With RPBE//rev-vdW-DF2, we obtain for the reaction Mo(C6H6)2* → Mo(cyclo[CCHCHCHCHCH])(C6H6)* + H* on Mo(110) precovered with 4.6 NH per nm² (1.75 nm² cell) a TS energy shift, covered minus clean surface, gas-referenced of 0.89 eV.

Calculations on the reaction N2H4* → 2 NH2* on Ru(0001) precovered with 1.3 (EtCp) per nm² (1.59 nm² cell) with optB88-vdW//rev-vdW-DF2 (remark: the same calculation in rev-vdW-DF2 missed its lab check on clean surfaces' barriers; the clean surface's cell may differ in width) yield a TS energy shift, covered minus clean surface, gas-referenced of 0.27 eV.